hydrogen interstitial (H_i) in low-density amorphous InGaZnO$_4$, density 5.24 g/cc, mean over samples
functional: r²SCAN
remark: a learned potential made the glass; not checked against measurements; the RPA puts such levels lower in energy
E$_c$ − E(+1/-1) between the ground-state sites of the two charge states (q = -1: hydride only): -0.84 eV

amorphous SiO2 with 4.1 OH per nm², band of the Si-O stretch of O bonded to Hf and Si (the higher in wavenumber of 2 such; one mode per cell) at the reacting site after the step O-H* + O-Hf(NEtMe)3* → (O)2Hf(NEtMe)2* + HNEtMe (earlier: Hf(NEtMe)4 binds at O-H and loses NEtMe as HNEtMe), 1.5 nm² cell
functional: PBEsol
remark: such values missed their lab check in r2SCAN+rVV10; one small patch, and a learned potential made the glass; the product may have lower forms
harmonic frequency: 1009 cm^-1